DFT results

At the r²SCAN level, orthorhombic W2CoAg in Pmm2, No. 25 (at 4 gigapascals) shows a cell volume per atom of 14 A^3/atom.

According to PBEsol, Y2IrPd3 in R-3m (at 4 GPa) has a density of states within about 0.2 eV of the Fermi energy of 0.746 states/eV per atom.

According to rVV10, rhombohedral Ga3N2P in R32, No. 155 (remark: doubtful) has a harmonic average of the effective mass of holes over crystal directions of 2.289 m₀.

According to r²SCAN, rhombohedral Mn2NiMoO6 in R3, No. 146 (at 4 gigapascals) (remark: doubtful) has a magnetic moment per atom of 0.8 μ_B/atom.

According to HSE06, K2Ti4O9 in C2/m (at 12 GPa) has a cell volume per atom of 12 A^3/atom.

According to SevenNet-0 (machine-learned potential), La3CuPbS7 in P63 (remark: without LO-TO splitting) has an ω_max(Γ) of 304 cm-1.

Experiment gives unstrained Ni2B (I4/mcm) a band gap of 0 eV (metallic, no gap). According to LDA (VWN), tetragonal dinickel boride (Ni2B) in I4/mcm, No. 140 (+1% axial strain along [001] at fixed cross-section) has a computed band gap of 0.0 eV.

According to MACE-MPA-0 (machine-learned potential), rhombohedral IrNi2Si4 in R-3m, No. 166 has a C44 of 86.26 GPa, a Voigt-Reuss-Hill Poisson ratio ν_VRH of 0.366, a polycrystalline P-wave velocity of 5.804 km s⁻¹, a transverse sound velocity vt of the polycrystalline aggregate of 2.667 km s⁻¹ and a Debye temperature (elastic) of 373.0 K.